Sc₂GeTe₄ (space group C2/m, No. 12), Sb at the Te position / a hydrogen-like model (on r²SCAN+rVV10's band mass) (remark: a hydrogen-like estimate) / acceptor ionization energy 0.00 eV / deepest defect transition level, from the nearer of the VBM and CBM 0.00 eV
wurtzite InSb, Sr at the In position / a hydrogen-like model (on r²SCAN+rVV10's band mass) (remark: a hydrogen-like estimate) / acceptor ionization energy 0.03 eV / deepest defect transition level, from the nearer of the VBM and CBM 0.03 eV
CdGa₄Sb₄S (space group R3m, No. 160), N interstitial / r²SCAN+rVV10, against HSE06's band edges / acceptor ionization energy 0.30 eV / deepest defect transition level, from the nearer of the VBM and CBM 0.30 eV
TeSe (space group P1, No. 1), O interstitial / r²SCAN+rVV10, against HSE06's band edges / acceptor ionization energy 0.95 eV / deepest defect transition level, from the nearer of the VBM and CBM 0.06 eV
Zn₃BeS₄ (space group R3m, No. 160), O at the S position / r²SCAN, against HSE06's band edges / acceptor ionization energy 3.59 eV / deepest defect transition level, from the nearer of the VBM and CBM 0.24 eV
ordered In₀.₅Al₀.₅P (space group P4̄m2, No. 115), Zn at the In position / r²SCAN, against HSE06's band edges / acceptor ionization energy 0.10 eV / deepest defect transition level, from the nearer of the VBM and CBM 0.10 eV
zinc-blende MgS, Ag at the Mg position / r²SCAN, against HSE06's band edges / acceptor ionization energy 1.98 eV / peak emission energy E_em of the defect 2.15 eV / classical capture barrier height in the configuration coordinate diagram 2.92 eV
MgZnSe2 (space group P-4m2), Na on Mg's site / r²SCAN+rVV10, against HSE06's band edges / acceptor ionization energy 0.74 eV / deepest defect transition level, from the nearer of the VBM and CBM 0.74 eV